an extra Zn atom in amorphous La2O3, charge +2, mean over cells | DD-PBE0 on r²SCAN geometries (remark: not checked against measurements; a learned potential made the glass) | barrier for 10 Å migration out of its deepest site 2.18 eV
additional rhodium atom in the amorphous GeSe matrix, q = 0 e, averaged over the simulation cells | PBEsol on r²SCAN geometries (remark: not checked against measurements; a learned potential made the glass; charge or spin leaves the guest in some cells) | barrier for 10 Å migration out of its deepest site 1.58 eV
additional nickel atom in the amorphous InGaZnO4 matrix, q = +3 e, averaged over the simulation cells | PBEsol on r²SCAN geometries (remark: not checked against measurements; a learned potential made the glass; charge or spin leaves the guest in some cells; an electronic state is unsure) | barrier for 10 Å migration out of its deepest site 3.07 eV
an extra Ni atom in amorphous MgAl2O4, charge +1, mean over cells | r2SCAN (remark: not checked against measurements; a learned potential made the glass) | barrier for 10 Å migration out of its deepest site 1.74 eV
extra Ti atom in organosilicate glass (SiCOH) with one methyl group to each Si, q = 0 e, averaged over the simulation cells | PBEsol on r²SCAN geometries (remark: not checked against measurements; the glass is a bond-switching model; a saddle is unconfirmed; an electronic state is unsure; a lower path may be missing; charge or spin leaves the guest in some cells) | barrier for 10 Å migration out of its deepest site 3.84 eV
additional rhodium atom in the amorphous Y2Si2O7 matrix, q = 0 e, averaged over the simulation cells | DD-PBE0 on r²SCAN geometries (remark: not checked against measurements; a learned potential made the glass; a lower path may be missing) | barrier for 10 Å migration out of its deepest site 1.46 eV
additional palladium atom in the amorphous Si3N4 matrix, q = 0 e, averaged over the simulation cells | DD-PBE0 on r²SCAN geometries (remark: not checked against measurements; a learned potential made the glass; the guest binds to a flaw of the glass in some cells; the glass settles at the lowest site, which raises the barrier) | barrier for 10 Å migration out of its deepest site 2.68 eV
an extra Mo atom in borophosphosilicate glass with three B and two P to 14 Si, charge +1, mean over cells | r²SCAN+rVV10 on r²SCAN geometries (remark: not checked against measurements; the glass is a bond-switching model; an electronic state is unsure) | barrier for 10 Å migration out of its deepest site 2.29 eV
additional zinc atom in the amorphous Na2Si2O5 matrix, q = +2 e, averaged over the simulation cells | r²SCAN+rVV10 on r²SCAN geometries (remark: not checked against measurements; a learned potential made the glass; a lower path may be missing) | barrier for 10 Å migration out of its deepest site 1.75 eV
additional Ni atom in F-doped silica glass (SiOF) with 7% F, q = 0 e, averaged over the simulation cells | PBEsol on r²SCAN geometries (remark: not checked against measurements; the glass is a bond-switching model) | barrier for 10 Å migration out of its deepest site 1.08 eV
additional rhodium atom in the amorphous Zn2SiO4 matrix, q = 0 e, averaged over the simulation cells | PBEsol on r²SCAN geometries (remark: not checked against measurements; a learned potential made the glass; a lower path may be missing; the glass settles at the lowest site, which raises the barrier) | barrier for 10 Å migration out of its deepest site 1.86 eV
additional ruthenium atom in the amorphous SrTiO3 matrix, q = +2 e, averaged over the simulation cells | DD-PBE0 on r²SCAN geometries (remark: not checked against measurements; a learned potential made the glass; a lower path may be missing) | barrier for 10 Å migration out of its deepest site 2.98 eV
interstitial Hf solute atom in hydrogen-containing amorphous silicon nitride (SiN:H, 20% H), q = 0 e, averaged over the simulation cells | PBEsol on r²SCAN geometries (remark: not checked against measurements; the glass is a bond-switching model; a saddle is unconfirmed; a lower path may be missing; an electronic state is unsure; the glass settles at the lowest site, which raises the barrier) | barrier for 10 Å migration out of its deepest site 5.91 eV